DFT results

HSE06 hybrid DFT gives a monoclinic ordered Ga0.5Al0.5P(001) slab (P21/m, no. 11) (12.9 Å thick layer) a surface energy per unit area of 0.4 J/m^2.
r2SCAN+SOC gives the (010) surface of Li2TlCl3 (Immm) (12.8 Å film) a calculated minimum direct band gap of 3.714 eV.
PET-OMat-S (machine-learned potential) predicts that rhombohedral Cr9Mo4 (R-3m, no. 166) has a bulk elastic modulus of 225 GPa.
PET-MAD-S 1.6 (machine-learned potential) predicts that a neutral Ti vacancy in TiMoAl6 (P4/mmm) (32-atom cell, from the pure elements) has a ΔE_f of 3.1 eV.
r2SCAN meta-GGA gives trigonal Ag7Au2 (P-31m, no. 162) a lattice constant a of 5.024 Å and a cell length c of 7.131 Å.
r2SCAN meta-GGA predicts that the (0001) surface of hcp Co (P63/mmc) (9.9 Å film) has a work function φ of 5.0 eV. Measurements on it find a work function of 5.2 eV (single crystal, (0001) face, angle-resolved photoemission).
GGA-PBEsol predicts that monoclinic Nb3TaTi (C2/m, no. 12) (remark: without LO-TO splitting) has a highest Γ-point phonon frequency of 225 cm-1.
HISS gives monoclinic vanadium trifluoride oxide (P21/c, no. 14) a calculated E_gap of 6.4 eV.
AM05 gives a Ge-for-Cr substitution in B1 chromium(III) nitride (1-in-16 replacement) (remark: not the ground state) an electronic density of states near the Fermi level (within about 0.4 eV) of 0.866 states/eV per atom, a spin polarization near E_F of 58.52 %, a total magnetic moment per cell of 37.81 μ_B and a largest on-site spin moment of 2.486 μ_B.
HSE06 hybrid DFT gives CuAlTe2 (I-42d) a calculated width of the largest electronic gap close to E_F of 2.185 eV and a calculated HOMO-LUMO energy gap ΔE_HL of 2.185 eV. When it is measured, the band gap is 2.06 eV (approximate).
GGA-PBEsol predicts that a neutral vacant vanadium site (site 1 of 2) in tetragonal V2HfCaO8 (I-4m2, no. 119) (calculated in a cell of 36 atoms) has a total magnetic moment per cell of 2.999 μ_B.
r2SCAN meta-GGA gives In7AlSb8 (P1) a lattice constant a of 4.611 Å, a b of 10.27 Å and a cell length c of 12.17 Å.